Computed values

At the DFT (LDA) level, a (110)-oriented surface of tetragonal MoGeSi [P4/mmm] (t$_{film}$ = 6.9 Å) shows a workfunction of 4.3 eV.

At the DFT-PBEsol level, a (010)-oriented surface of monoclinic V$_{2}$Ti$_{2}$C$_{3}$ [C2/m] (t$_{film}$ = 6.0 Å) shows a ⟨d$_{NN}$⟩ of 1.979 Å, a separation of the film's two opposite outermost atomic planes of 4.575 Å and a smallest interatomic separation of 1.911 Å.

According to optB88-vdW, a (100)-oriented surface of tetragonal CaSr$_{4}$S$_{5}$ [I4/mmm] (t$_{film}$ = 8.4 Å) has a computed energy gap of 2.1 eV.

At the DFT-r2SCAN level, substitutional copper on the iron site (CuFe) (next to 6 Fe, 5 Mn and 3 Ni) in rhombohedral NiFe$_{3}$Mn$_{3}$ [R3m] (substitution level 1/12) (remark: doubtful: the cells may be in different spin or electronic states, so their differences needn't come from the stated change) shows a DOS within ~0.4 eV of E$_{F}$ of 0.780 states/eV per atom, a spin polarization around the Fermi energy of -48.19 %, a total spin moment per cell of 76.53 μB and a largest local spin magnetic moment μ$_{spin}$ of 3.719 μB.